First-principles data

## Ag₄AsSe₄Cl [P2₁]
r2SCAN results
cell volume per atom: 25.1 Å^3/atom

## AlW3O8 [P-1]
PBEsol+U, on the structure from r2SCAN+U results
electronic dielectric constant: 5.78

## K₄NaGaV₄O₁₄ [P-4]
r2SCAN+U results
ρ: 2.72 g/cm³
energy above the convex hull of competing phases: -4 meV atom⁻¹

## Nb₃AlC₂ [P6₃/mmc]
r2SCAN results
cell volume per atom: 13.4 Å^3/atom